DFT results

## cubic CoSi2(111)/rhombohedral Sb2Te2Se(0001) junction
r2SCAN+rVV10 results
remark: this method failed a lab check: work of separation
interfacial work of separation: 0.419 J/m²

## post-perovskite CaPtO3(110)/t-HfO2(100) junction
r2SCAN+rVV10 results
interfacial work of separation: 2.55 J/m²
d_min (film–substrate): 2.03 angstrom
interfacial dipole energy: 0.622 eV